{"formula": "non-crystalline ZnSnO3", "case": "reaction Zn-O + NH3 → Zn-NH2 + H-O of one molecule with one Zn-O bond, at one 1.96 Å bond picked for a low product, with the attacked Zn bonded to 4 O, and the leaving O to 3 Zn and 1 Sn at angles of 98°, 109° and 148° to the bond", "xc": "rev-vdW-DF2 on r2SCAN+rVV10 geometries", "remark": "barely checked against measurements; a learned potential made the glass; other bonds change too; probably about 0.2 eV too low, to judge by coupled cluster on molecules; the search is unsure in glasses with a metal; includes the molecule's move from another atom, where it may react more easily; the attacked bond doesn't fully break", "barrier to reaction from the molecule's energetically most favourable state beside the bond [eV]": 1.05}